Calculated properties

compound, space group, case, method, remark, result
Hf2Nb5C5, P-1, "neutral C vacancy defect, C-rich conditions", r2SCAN meta-GGA, -, E_f 2.2 eV
CsBa11Th4Au24Zn8, Cmmm, -, r2SCAN meta-GGA, -, "γ (most stable face and termination) 0.18 J m⁻²; Φ (lowest-energy face, lowest-energy termination) 1.81 eV"
Mn2GeO6, P42/mnm, element: Mn, PBEsol+U+V (U and V by linear response), -, largest atomic magnetic moment from PBEsol+U+V 2.70 μB
Y26Ni5Co9Si13I25, R3, -, r2SCAN meta-GGA, the magnetic order is undecided, largest atomic magnetic moment 0.82 μB; saturation magnetic polarisation Js 0.03 T; absolute spin polarisation at the Fermi level 53 %; E(lowest non-FM order) − E(FM) 0.0 meV per magnetic atom